- SrGeO3 (space group Pm-3m): r2SCAN volumetric mass density 6.29 g/cm3, decomposition energy (negative if stable) 84 meV per atom, cohesive energy 5.28 eV/atom; vs experimental value: SrGeO3 (triclinic, P-1): density 4.47 g/cm³ (direct density measurement)